{"compound": "tetragonal K2CuO2", "space_group": "I4/mmm, #139", "method": "SevenNet-0 (machine-learned potential)", "atomic volume [Å^3/atom]": 20.3}
{"compound": "Cs2Na2Tl2BiSb", "space_group": "Pm", "method": "PBEsol", "atomic volume [Å^3/atom]": 38.7}
{"compound": "trigonal ordered Cs0.5K0.5NaTe", "space_group": "P-3m1, #164", "method": "PBEsol", "atomic volume [Å^3/atom]": 36.4}
{"compound": "monoclinic ordered ZnS0.75Se0.25", "space_group": "Cm, #8", "method": "SevenNet-0 (machine-learned potential)", "atomic volume [Å^3/atom]": 21.1}